DFT results

r2SCAN+rVV10 predicts that Y-doped wurtzite GaN with Y on 8.33% of cation sites ((0001) film at +2% biaxial strain, one quasi-random Ga44Y4N48 cell) (remark: this method missed its lab check) has a high-frequency dielectric constant perpendicular to the c axis of 5.75 and an electronic contribution-only relative permittivity ε∞,33, 3 ∥ c of 5.76.
r2SCAN+rVV10 predicts that B-doped wurtzite AlN with B on 16.7% of cation sites ((0001) film at +1% biaxial strain, one quasi-random Al40B8N48 cell) (remark: this method missed its lab check) has a high-frequency dielectric constant perpendicular to the c axis of 4.37 and an electronic contribution-only relative permittivity ε∞,33, 3 ∥ c of 4.51.
DFT (r2SCAN) gives wurtzite Al0.67Sc0.33N with Ca on 2.08% of the cation sites and Hf on 2.08% of the cation sites (stress-free, one quasi-random Al30Sc16HfCaN48 cell) (remark: the same calculation in r2SCAN+rVV10 missed its lab check) a high-frequency dielectric constant perpendicular to the c axis of 5.03 and an electronic contribution-only relative permittivity ε∞,33, 3 ∥ c of 5.27.
DFT (r2SCAN) gives wurtzite AlN with B on 4.17% of the cation sites ((0001) film at -1% biaxial strain, one quasi-random Al46B2N48 cell) (remark: the same calculation in r2SCAN+rVV10 missed its lab check) a high-frequency dielectric constant perpendicular to the c axis of 4.19 and an electronic contribution-only relative permittivity ε∞,33, 3 ∥ c of 4.40.
DFT (r2SCAN) predicts that zinc- and titanium-codoped wurtzite Al₀.₆₇Sc₀.₃₃N, with 8.33% and 8.33% of cation sites occupied, respectively (stress-free, one quasi-random Al24Sc16Ti4Zn4N48 cell) (remark: the same calculation in r2SCAN+rVV10 missed its lab check) has a high-frequency dielectric constant perpendicular to the c axis of 5.46 and an electronic contribution-only relative permittivity ε∞,33, 3 ∥ c of 5.84.
DFT (r2SCAN) gives wurtzite AlN with La on 33.3% of the cation sites ((0001) film at +2% biaxial strain, one quasi-random Al32La16N48 cell) (remark: the same calculation in r2SCAN+rVV10 missed its lab check) a high-frequency dielectric constant perpendicular to the c axis of 5.96 and an electronic contribution-only relative permittivity ε∞,33, 3 ∥ c of 5.90.
DFT (r2SCAN) gives Ga-doped wurtzite Al₀.₆₇Sc₀.₃₃N with Ga on 8.33% of cation sites ((0001) film at -3% biaxial strain, one quasi-random Al28Sc16Ga4N48 cell) (remark: the same calculation in r2SCAN+rVV10 missed its lab check) a high-frequency dielectric constant perpendicular to the c axis of 5.02 and an electronic contribution-only relative permittivity ε∞,33, 3 ∥ c of 5.22.
DFT (LDA) predicts that calcium- and titanium-codoped wurtzite AlN, with 16.7% and 16.7% of cation sites occupied, respectively ((0001) film at -2% biaxial strain, one quasi-random Al32Ca8Ti8N48 cell) (remark: the same calculation in r2SCAN+rVV10 missed its lab check) has a high-frequency dielectric constant perpendicular to the c axis of 5.61 and an electronic contribution-only relative permittivity ε∞,33, 3 ∥ c of 5.84.
DFT (LDA) gives wurtzite-type AlN containing Si at 6.25% of cation sites and charge-balancing cation vacancies at 2.08% of cation sites ((0001) film at -1% biaxial strain, one quasi-random Al44Si3N48 cell) (remark: the same calculation in r2SCAN+rVV10 missed its lab check) a high-frequency dielectric constant perpendicular to the c axis of 4.45 and an electronic contribution-only relative permittivity ε∞,33, 3 ∥ c of 4.69.
DFT-PBEsol predicts that Be-doped wurtzite Zn₀.₆₇Mg₀.₃₃O with Be on 8.33% of cation sites (stress-free, one quasi-random Zn28Mg16Be4O48 cell) (remark: the same calculation in r2SCAN+rVV10 missed its lab check) has a high-frequency dielectric constant perpendicular to the c axis of 3.95 and an electronic contribution-only relative permittivity ε∞,33, 3 ∥ c of 4.03.
DFT (r2SCAN) predicts that hexagonal wurtzite Zn₀.₆₇Mg₀.₃₃O with 2.08% oxygen deficiency in the form of uncompensated vacancies (stress-free, one quasi-random Zn32Mg16O47 cell) (remark: the same calculation in r2SCAN+rVV10 missed its lab check) has a high-frequency dielectric constant perpendicular to the c axis of 3.74 and an electronic contribution-only relative permittivity ε∞,33, 3 ∥ c of 3.81.
DFT (LDA) predicts that wurtzite AlN with Zn on 2.08% of the cation sites and O on 2.08% of the anion sites (stress-free, one quasi-random Al47ZnN47O cell) (remark: the same calculation in r2SCAN+rVV10 missed its lab check) has a high-frequency dielectric constant perpendicular to the c axis of 4.45 and an electronic contribution-only relative permittivity ε∞,33, 3 ∥ c of 4.67.
hybrid DFT (HSE06) predicts that Cd-doped wurtzite ZnO with Cd on 4.17% of cation sites (stress-free, one quasi-random Zn46Cd2O48 cell) (remark: the same calculation in r2SCAN+rVV10 missed its lab check) has a high-frequency dielectric constant perpendicular to the c axis of 3.76 and an electronic contribution-only relative permittivity ε∞,33, 3 ∥ c of 3.82.
DFT (LDA) predicts that boron- and lutetium-codoped wurtzite AlN, with 4.17% and 4.17% of cation sites occupied, respectively (stress-free, one quasi-random Al44B2Lu2N48 cell) (remark: the same calculation in r2SCAN+rVV10 missed its lab check) has a high-frequency dielectric constant perpendicular to the c axis of 4.64 and an electronic contribution-only relative permittivity ε∞,33, 3 ∥ c of 4.83.
hybrid DFT (HSE06) predicts that indium- and yttrium-codoped wurtzite AlN, with 16.7% and 16.7% of cation sites occupied, respectively (stress-free, one quasi-random Al32In8Y8N48 cell) (remark: the same calculation in r2SCAN+rVV10 missed its lab check) has a high-frequency dielectric constant perpendicular to the c axis of 4.88 and an electronic contribution-only relative permittivity ε∞,33, 3 ∥ c of 5.03.
DFT-PBEsol predicts that wurtzite Al0.75Sc0.25N with Mg on 8.33% of the cation sites and Zr on 8.33% of the cation sites (stress-free, one quasi-random Al28Sc12Zr4Mg4N48 cell) (remark: the same calculation in r2SCAN+rVV10 missed its lab check) has a high-frequency dielectric constant perpendicular to the c axis of 5.59 and an electronic contribution-only relative permittivity ε∞,33, 3 ∥ c of 5.96.